AgRu4Ir in P3m1, no. 156
functional: TPSS
density of states within about 0.2 eV of the Fermi level: 0.887 states/eV per atom